Simulation summary

* alpha-AlF3 (space group R-3c), (10-10) surface: r2SCAN meta-GGA specific surface energy 1.1 J/m^2
* KGa5SnP6 (space group R3m), (11-26) surface: r2SCAN meta-GGA (remark: may be polar) specific surface energy 0.8 J/m^2
* Mg2AlB4O (space group R-3m), (01-18) surface: r2SCAN meta-GGA specific surface energy 2.2 J/m^2
* BaCsSb(10-11) surface (space group #189): r2SCAN meta-GGA (remark: may be polar) specific surface energy 0.3 J/m^2